First-principles data

PtAl3 (space group P21/m) | r2SCAN+SOC | volume 15.4 Å³ per atom
Ge3Si2Sn7 (space group No. 156) | HSE12 | volume 29.0 Å³ per atom